Formula & Space group & Case & Theory & Result \\
\hline
theta-dinickel silicide & - & - & r2SCAN & DOS near E$_F$ (about ±0.2 eV) 0.535 states/eV per atom \\
W$_2$GaCuO$_8$ & P2 & shear strain of +2.25% between the [001] and [010] directions & RPBE & strain energy E$_s$ 1.093 meV/atom; shear stress σ$_s$ 1.390 GPa \\